formula & symmetry & functional & bulk modulus [GPa] \\
\hline
trigonal In$_{3}$AlPSb$_{3}$ & P3m1 & PET-MAD-S 1.6 (machine-learned potential) & 49 \\